Formula & Space group & System & Method & Work function Φ [eV] \\
\hline
Pd7Rh2 & P-31m, trigonal & (10-10) surface plane, 4.1 Å thick layer & DFT (PBEsol) & 4.73 \\
InY5Te4 & - & (001)-oriented film, ~9 Å thick, indexed on the ordered crystal's axes & HISS & 3.11 \\
PtRu2Ti3 & P4/mmm, tetragonal & (101) surface plane, 5.9 Å thick layer & DFT (PBEsol) & 3.94 \\
AlCuPt4Co2 & Cm, monoclinic & (010) surface plane, 6.8 Å thick layer & DFT (PBEsol) & 4.85 \\